First-principles data

When CuCrHfS4 (Imma) is calculated with r²SCAN, the theoretical band gap is 0.47 eV.